compound; symmetry; method; mean atomic volume [Å³/atom]
LaAgAl; #189; r2SCAN meta-GGA; 23.8